First-principles data

compound; symmetry; system; functional; remark; result
Sr2FeH6; Fm-3m; electrons; r²SCAN with spin–orbit coupling; -; "S (600 K, doping 1e+18 cm⁻³) -718 uV/K; S (600 K, doping 1e+19 cm⁻³) -520 uV/K; S (600 K, doping 1e+20 cm⁻³) -324 uV/K; S (600 K, doping 1e+21 cm⁻³) -145 uV/K"
tetragonal MgGaN; P4/nmm; -; r²SCAN with spin–orbit coupling; The undoped crystal's own electrons and holes change the coefficient by 10 μV/K or more up to 10²¹ per cm³ at 300 K, up to 10²¹ at 600 K and up to 10²¹ at 900 K, and the second set's often at heavier doping and lower temperature too. Those values, of which some even have their sign reversed, hang on the overlap, and on giving electrons and holes the same relaxation time. r2SCAN can close a real gap; "intrinsic Seebeck coefficient at room temperature -1 uV/K; intrinsic Seebeck coefficient at 600 K -4 uV/K; intrinsic Seebeck coefficient at 900 K -6 uV/K"